## ordered In₀.₂₅Al₀.₇₅P (space group P4̄3m), point defect Si_P, an ordered alloy
HSE06 hybrid DFT results
distance between Si and its nearest neighbor Al in the +1 charge state: 2.44 angstrom
silicon displacement from the lattice site in the +1 charge state: 0.29 angstrom
distance between Si and its nearest neighbor Al in the 0 charge state: 2.43 angstrom
silicon displacement from the lattice site in the 0 charge state: 0.10 angstrom